Calculated properties

Co2FeAl (space group Fm-3m), Zn substituting for Al, 1 in 8; HSE06 hybrid DFT (remark: doubtful: it includes the strain energy of another functional's geometry); substitution energy 1.45 eV
Nb2RuCo3 (space group P6_3/mmc), (10-10) slab, slab thickness = 8.2 Å; r2SCAN meta-GGA; magnetic moment 0.76 μB/atom
two-layer pseudowollastonite (calcium metasilicate), Ag_Ca (site 2 of 2), substituted fraction x = 1/6; optB88-vdW; calculated widest gap near the Fermi level 3.421 eV; calculated gap between filled and empty levels 0.515 eV
Tl2ZnSnSe4 (space group I-42m), (100) slab, slab thickness = 12.0 Å; r2SCAN meta-GGA; ionization potential 5.95 eV